CaYNi4In2 in Pmm2 was studied in DFT (r2SCAN) (remark: metallic, and in good metals electrons carry most of the heat), where its bulk over shear modulus equals 2.00, its longitudinal sound speed equals 4.55 km/s, its transverse sound speed equals 2.49 km/s, its mean sound speed equals 2.78 km/s, its Debye temperature equals 317 K and its minimum lattice thermal conductivity equals 0.78 W/(m K).

chalcopyrite cadmium tin diarsenide in I-42d was studied in r2SCAN+rVV10, where its bulk over shear modulus equals 2.28, its longitudinal sound speed equals 4.02 km/s, its transverse sound speed equals 2.12 km/s, its mean sound speed equals 2.37 km/s, its Debye temperature equals 232 K and its minimum lattice thermal conductivity equals 0.50 W/(m K). Experiment gives it a transverse speed of sound of 2.06 km/s and a Debye temperature of 234.4 K (T -> 0 K).

Within DFT (r2SCAN), B2TaW in Amm2 (remark: metallic, and in good metals electrons carry most of the heat) is found to have a bulk over shear modulus of 1.53, a longitudinal sound speed of 6.44 km/s, a transverse sound speed of 3.81 km/s, a mean sound speed of 4.22 km/s, a Debye temperature of 569 K and a minimum lattice thermal conductivity of 1.6 W/(m K).

Within r2SCAN+rVV10, S3SeSn3 in P21/m is found to have a bulk over shear modulus of 1.61, a longitudinal sound speed of 3.09 km/s, a transverse sound speed of 1.80 km/s, a mean sound speed of 2.00 km/s, a Debye temperature of 200 K and a minimum lattice thermal conductivity of 0.42 W/(m K).

Within DFT (r2SCAN), HfNi9Zn2 in P4/mmm (remark: metallic, and in good metals electrons carry most of the heat) is found to have a bulk over shear modulus of 2.31, a longitudinal sound speed of 5.53 km/s, a transverse sound speed of 2.90 km/s, a mean sound speed of 3.24 km/s, a Debye temperature of 427 K and a minimum lattice thermal conductivity of 1.2 W/(m K).

Y3Au3Sb4 in I-43d was studied in DFT (r2SCAN), where its bulk over shear modulus equals 2.03, its longitudinal sound speed equals 3.94 km/s, its transverse sound speed equals 2.15 km/s, its mean sound speed equals 2.40 km/s, its Debye temperature equals 247 K and its minimum lattice thermal conductivity equals 0.55 W/(m K).

Ba2C2Ni in P-3m1 was studied in DFT (r2SCAN) (remark: metallic, and in good metals electrons carry most of the heat), where its bulk over shear modulus equals 2.49, its longitudinal sound speed equals 4.10 km/s, its transverse sound speed equals 2.10 km/s, its mean sound speed equals 2.35 km/s, its Debye temperature equals 247 K and its minimum lattice thermal conductivity equals 0.57 W/(m K).

Within DFT (r2SCAN), HfZrRh in I4mm (remark: metallic, and in good metals electrons carry most of the heat) is found to have a bulk over shear modulus of 2.57, a longitudinal sound speed of 4.55 km/s, a transverse sound speed of 2.30 km/s, a mean sound speed of 2.58 km/s, a Debye temperature of 288 K and a minimum lattice thermal conductivity of 0.72 W/(m K).